First-principles data

| compound | space group | method | remark | enthalpy of mixing ΔH$_{mix}$ from the I4mm end members LaPtGa$_{3}$ and LaPtGe$_{3}$ [meV atom⁻¹] |
|---|---|---|---|---|
| LaPtGa2Ge | Fmm2 | DFT (LDA) | doubtful: it includes the strain energy of another functional's geometry | -49.15 |
| GaGe$_{5}$La$_{2}$Pt$_{2}$ | Amm2 | WC | doubtful: it includes the strain energy of another functional's geometry | -9.899 |